Calculated properties

Task: estimate the PBEsol result for iridium monosilicide in Pmmn (with the lattice vectors of NiSi).
Answer: near-Fermi-level density of states (DOS, window half-width ≈ 0.2 eV) 0.721 states/eV per atom and mean Fermi speed 3.582 10⁵ m/s

Q: What does r2SCAN+D3(BJ) give for EuBr3 in Cmcm?
A: The near-Fermi-level density of states (DOS, window half-width ≈ 0.2 eV) is 0.852 states/eV per atom, the spin polarisation of the electronic states near the Fermi level is 84.17 % and the largest local magnetic moment (spin contribution) is 6.131 Bohr magnetons.